Compound  Space group  System  Functional  Result  measured
Mg2AgAlTe4  I-42m  -  HSE06  calculated direct band gap 2.630 eV  -
monoclinic Ga2Si2O7  C2/m  uniaxial [001] strain of -2.4%  HSE06  calculated direct band gap 5.668 eV  -
rhombohedral PbHg2ZnSe4  R3m  lattice fixed to that of PbHg2ZnS4  mBEEF  calculated direct band gap 0.812 eV  -
ilmenite CdSnO3  R-3  -  SOGGA11  calculated direct band gap 1.776 eV  band gap = 3.07 eV (ilmenite)
stannite Cu2ZnSnS4  -  uniaxial ε_[110] = +2.25%, ε⊥ = 0  HSE06  calculated direct band gap 1.213 eV; strain energy per atom 2.986 meV atom⁻¹; longitudinal stress in uniaxial tension (+) or compression (−) 2.666 GPa  -
orthorhombic CF3I  Cmce  -  r2SCAN+D3(BJ)  calculated direct band gap 3.944 eV  -
Ge5S2Se3  I4/mmm  -  HSE06  calculated direct band gap 0.152 eV  -
monoclinic SbAs5S3Se6  Cm  uniaxial [100] strain of -3%  HSEsol  calculated direct band gap 0.849 eV  -